formula & space group & system & method & remark & result & expt. \\
\hline
Nb5V2C3N4 & Imm2 & -2.4% biaxial strain in the (001) plane & DFT-PBEsol & - & longest distance from C to its first shell of neighbours 2.187 Å; strain normal to the (001) plane 2.304 % & - \\
monoclinic Cu$_4$AgAs$_3$S$_4$ & Pm, no. 6 & - & DFT-PBE & - & volume 20.1 Å³ per atom & - \\
tetragonal Lu$_2$MgO$_4$ & I4/mmm, no. 139 & - & DFT-PBEsol & doubtful & hole mass (harmonic mean over directions) 1.313 m_e & - \\
cinnabar cadmium telluride & - & in the HgTe lattice & DFT-PBEsol & doubtful & elastic constant C11 53.38 GPa; elastic constant C12 18.61 GPa; elastic constant C13 30.56 GPa; elastic constant C33 67.50 GPa; Poisson's ratio (Hill average) 0.292; longitudinal speed of sound in a polycrystal 2.988 km/s & unstrained CdTe (zincblende, F-43m): Poisson's ratio 0.41, longitudinal speed of sound 3.35 km/s \\
monoclinic ordered MgGe$_{0.5}$Si$_{0.5}$N$_2$ & Pc, no. 7 & +1.5% [010] uniaxial strain, lateral dimensions fixed & DFT-PBE & - & mean electron effective mass 0.29 electron masses & - \\
rhombohedral Al$_2$NdBO$_6$ & R32, no. 155 & - & MACE-MPA-0 (machine-learned potential) & not the ground state & lowest optical phonon at the zone centre (negative if imaginary) -71.32 cm⁻¹ & - \\
Eu3Ir4Ge16 & I4/mmm & - & PBE+U & - & volume 20.9 Å³ per atom & - \\
cubic Ag2O & Pn-3m & -1.6% biaxial strain in the (001) plane & PET-OMAD-S+D3(BJ) (machine-learned potential) & - & energy relative to the unstrained cell -0.823 meV/atom; mean in-plane stress, positive in tension 0.509 GPa & - \\